Mg5Ag4Zn (101) [P4/mmm, #123], 9.8 Å thick layer / DFT-HSE06 (remark: doubtful: it includes the strain energy of another functional's geometry) / surface energy: 1.04 J/m²
HfZr3Sb2As2 [P3m1, #156], bismuth substituting for arsenic (Bi_{As}) (next to 6 Zr), 1 out of 8 / PET-OMAD-S (machine-learned potential) / ΔE_sub: 2.31 eV
L12 DyAl3 / DFT-r2SCAN / net magnetization: 1.17 μB/atom
Ag3AsS4 [Pmn21], (100) surface, 15.5 Å film / DFT-PBEsol / conduction band minimum below the vacuum level: 4.83 eV
FePt4Pd4 [I4/mmm, #139] / DFT-r2SCAN / heat of formation: -0.15 eV/atom
AgCo2NiF8 [Cmmm, #65] / DFT-PBEsol (remark: not the ground state) / heat of formation: -1.52 eV/atom
GeS2 [Fdd2, #43] / vdW-DF3-opt2 / calculated electronic band gap: 2.21 eV [measured: GeS2 (phase not stated): band gap = 3.4 eV]
FePd2O6, neutral missing iron atom (v_{Fe}) in a sheet, relative to the pure elements, supercell of 36 atoms / DFT-r2SCAN / defect formation energy: 6.41 eV
Na10SrSn12 [I-43m, #217], lead substituting for tin (Pb_{Sn}), 1 out of 24 / DFT-r2SCAN / ΔE_sub: 0.03 eV
NiAl2O4 [I4_1/amd, #141], carbon substituting for oxygen (C_{O}), 1 out of 16 / DFT-HSE06 (remark: doubtful: the cell isn't fully relaxed) / DOS within ~0.4 eV of E_F: 0.000 states/eV per atom / total magnetic moment per cell: 6 μB / maximum atom-resolved spin moment: 1.730 μB
ZrF4 [Ccce, #68], sheet, 3 ML / r2SCAN+D3(BJ)-ATM / energy of cleavage: 0.20 J/m²
WMoS4 [Pc, #7], sheet, 2 ML / HSE06+D3 / energy of cleavage: 0.37 J/m²